When a neutral La_Hg center in cubic LaHg2Tl [Fm-3m] (32 atoms per supercell, pure elements as reference) is calculated with DFT-r2SCAN, the formation enthalpy is 0.86 eV. We ran DFT (LDA) on the (100) surface of MgPt2Al [I4/mmm] (8.2 Å film) and found that its DOS within ~0.2 eV of EF is 0.376 states/eV per atom. We ran DFT-r2SCAN on a Sb_Pb center (8-fold site) in monoclinic ordered Cs1.5Rb0.5CdPb [Pm] (1 out of 8) and found that its unit-cell parameter a is 7.260 Å, its unit-cell parameter b is 6.817 Å, its lattice parameter c is 7.766 Å, its average bond length at the dopant site (2 nearest neighbors) is 2.837 Å and its relative variation of the volume per atom is -1.251 %. We ran r2SCAN+D3(BJ) on orthorhombic MoReSe4 [Pmmn] and found that its unit-cell parameter a is 3.263 Å, its unit-cell parameter b is 13.01 Å, its lattice parameter c is 5.742 Å, its ρ_calc is 8.146 g/cm³, its average nearest-neighbour interatomic distance is 2.501 Å and its average interlayer spacing is 6.507 Å. When monoclinic PtPdTe2Se2 [P2_1/c] is calculated with DFT-r2SCAN, the unit-cell parameter a is 6.452 Å, the unit-cell parameter b is 6.410 Å, the lattice parameter c is 6.462 Å, the ρ_calc is 8.914 g/cm³, the average nearest-neighbour interatomic distance is 2.613 Å and the conventional unit-cell parameter β is 94.98 degrees. We ran TM on a neutral Pt-on-Al antisite in Pt5AlSi [P4/mmm] (28-atom cell) and found that its DOS within ~0.4 eV of EF is 0.573 states/eV per atom. When Ta substituting for Yb in YbHg2 [P6/mmm] (1 in 12) is calculated with DFT-HSE06 (remark: doubtful: it includes the strain energy of another functional's geometry), the substitutional energy is 4.07 eV. When a neutral Ta_V center in orthorhombic ordered VTa0.5Nb0.5O4 [Immm] (36 atoms per supercell, pure elements as reference) is calculated with DFT-PBEsol, the formation enthalpy is -1.11 eV. We ran DFT-HSE06 on a Hf_Zr center in hexagonal ZrNiGa [P-62m] (1 out of 9) and found that its substitutional energy is 0.09 eV. When a Cd_Mg center in tetragonal MgLaSn2 [I-42m] (1 out of 8) is calculated with BLYP, the DOS within ~0.4 eV of EF is 0.339 states/eV per atom. When the (1 1 0) surface of orthorhombic ordered HgSe0.5Te0.5 [Pmn2_1] (slab thickness = 12.0 Å) is calculated with DFT-r2SCAN, the average nearest-neighbour interatomic distance is 2.595 Å, the z_max − z_min of the slab's atomic positions is 11.95 Å and the shortest interatomic distance d_min is 2.467 Å. When AgCuIn2Se2Te2 [C2] is calculated with optPBE-vdW, the theoretical bandgap is 0.00 eV.